Compound  Symmetry  Theory  Remark  E_f [eV per atom]
YSc₂Ga₂N₅  R3m, No. 160  rSCAN  doubtful: it includes the strain energy of another functional's geometry  -1.29
TaRu3  Pm-3m  PBE  -  -0.18